Calculated properties

non-crystalline TiO₂ with 4.1 surface OH groups per square nanometer, reaction O-H* + Hf(NMe2)4 → O-Hf(NMe2)3* + HNMe2 (Hf(NMe2)4 = tetrakis(dimethylamido)hafnium) at a full inhibitor layer of aniline (bound by aniline + OH* → C6H6N* + H2O; 2.7 per nm²), less one molecule per cell,, 1.46 nm² cell by optB88-vdW//r²SCAN+rVV10 (remark: not checked against measurements; from a constrained structure, not a true saddle; one patch of a glass that a learned potential made) -> ΔE_TS (vs. separated reactants) -1.80 eV, activation barrier from the adsorbed state 0.63 eV, increase in TS energy caused by the inhibitor, relative to the uninhibited surface, each at its best site 0.38 eV
amorphous indium gallium zinc oxide with an atomic ratio of In:Ga:Zn = 10:1:1, In atom (bonded to 6 O; 3.73 Å from the defect) at an O vacancy holding two H (charge +2; as one H on metal and a hydroxyl; the missing O was bonded to 4 In; nearest metals In at 2.1 Å, In at 2.2 Å, In at 2.3 Å, In at 2.3 Å and In at 3.4 Å) by r²SCAN (remark: such values missed their lab check, which had only other elements; a learned potential made the glass; the sign means little, as η is near 1) -> C_Q(¹¹⁵In) -202 MHz, EFG asymmetry parameter η 0.95
non-crystalline SiO₂ with 4.1 surface OH groups per square nanometer, reaction O-H* + Mo(cht)(CO)3 → O-Mo(CO)3(cht·H)* (Mo(cht)(CO)3 = tricarbonyl(cycloheptatriene)molybdenum) at a full inhibitor layer of trimethoxy(propyl)silane (bound by Si(nPr)(OMe)3 + H* → SiC5H13O2* + CH4O; 2.8 per nm²), less one molecule per cell,, 1.45 nm² cell by r²SCAN+rVV10 (remark: not checked against measurements; an unconfirmed saddle; one patch of a glass that a learned potential made; the slab has a lower form) -> ΔE_TS (vs. separated reactants) 0.55 eV, activation barrier from the adsorbed state 1.50 eV, increase in TS energy caused by the inhibitor, relative to the uninhibited surface, each at its best site 0.50 eV
CCHCH₂CCCH₂CH₂CO* dissociation to CCHCHCCCH₂CH₂CO* + H* at the (0001) surface of ruthenium by r²SCAN+rVV10//rev-vdW-DF2 (remark: not checked against measurements) -> reaction energy at infinite separation of the adsorbed species -0.31 eV
alpha-tellurium(IV) oxide (#92), Ga on the Te site (GaTe) by r²SCAN with HSE06 band edges (remark: a further charge may be stable) -> most positive stable charge state -1 e
amorphous In-Ga-Zn oxide (In:Ga:Zn = 5:1:3), Zn atom (bonded to 4 O; 3.94 Å from the defect) at an O vacancy holding one H (charge +1; as H on metal; the missing O was bonded to 2 In, 1 Ga and 1 Zn; nearest metals Ga at 2.0 Å, In at 2.3 Å, In at 2.5 Å, Zn at 2.5 Å and In at 3.4 Å) by LAK on r²SCAN geometries (remark: such values missed their lab check; a learned potential made the glass) -> zinc-67 quadrupolar coupling C_Q 23.6 MHz
O on Se's site in free-standing monolayer 1T-HfSe2 by HSE (remark: such sites, shapes and spins missed their lab check) -> net spin magnetic moment (q = 0) 0.0 Bohr magnetons, d_NN(O–Hf), q = 0 2.11 angstrom, Bader charge of O for the defect in charge state 0 -1.36 e
the gas-phase dissociative ionization e⁻ + GeFBr → GeF⁺ + Br + 2 e⁻ by B2GP-PLYP-D3(BJ)//ωB97X-D3(BJ) (remark: not checked against measurements) -> thermodynamic threshold energy at 0 K 11.07 eV
isolated neutral Be–Tc atom pair, lowest electronic state found, head-on collision, by centre-of-mass energy by scalar-relativistic MP2 (remark: not checked against measurements) -> distance of closest approach r_0 at E = 1000 eV 0.3539 angstrom, distance of closest approach r_0 at E = 3000 eV 0.2133 angstrom
amorphous indium gallium zinc oxide with an atomic ratio of In:Ga:Zn = 3:1:1, O atom (bonded to 2 In and 1 Ga at 1.88 to 2.18 Å), defect-free, quenched sample 3 by LAK on r²SCAN geometries (remark: such values missed their lab check; a learned potential made the glass) -> ¹⁷O quadrupole coupling C_Q (eQV_zz/h) 3.43 MHz
gas-phase reaction InCl(NH2)2 → In(NH2)2 + Cl by PBE0-D3(BJ) (remark: not checked against measurements) -> DH_298 (bond dissociation enthalpy) 389.2 kJ/mol, ΔrS(298 K, 1 bar) 131 J/(mol K)
bare Si(100) p(2×2) surface with tilted dimers, Si atom (bonded to 3 C and N) of intact adsorbed SiMe3(NMe2), coverage 0.85 per nm² by HSE06 ΔSCF on r²SCAN+rVV10 geometries (remark: its lab check passed, but had no case like this) -> E_B(Si 2p3/2) (adsorbate-free surface E_vac = 0, calibrated to one experimental line) 106.70 eV, Si 2p3/2 core-level shift with respect to the substrate line 2.40 eV